{"formula": "Mg₃BeS₂Se₂", "sg": "R3m", "xc": "DFT (LDA)", "single-crystal elastic constant C13 [GPa]": 41.64, "single-crystal elastic constant C33 [GPa]": 121.9, "single-crystal elastic constant C44 [GPa]": 11.82, "isotropic Poisson ratio (VRH)": 0.372, "polycrystalline longitudinal sound velocity [km/s]": 5.271, "v_t (polycrystal) [km/s]": 2.378}